Calculated properties

GeSi3O8 [C2/m] was studied in rigid-ion Morse (force field), where its cell volume per atom equals 8.6 Å³ per atom.

Within PET-OMat-S (machine-learned potential), TiIrSi2 [P21/m] is found to have a cell volume per atom of 14.4 Å³ per atom.

Within SevenNet-l3i5 (machine-learned potential), InGa2As3 [Cm] is found to have a cell volume per atom of 25.7 Å³ per atom.

ordered ZnTe$_{0.5}$Se$_{0.25}$S$_{0.25}$ [P$\bar{4}$2m, no. 111] was studied in PBEsol+D3(BJ), where its cell volume per atom equals 24.2 Å³ per atom.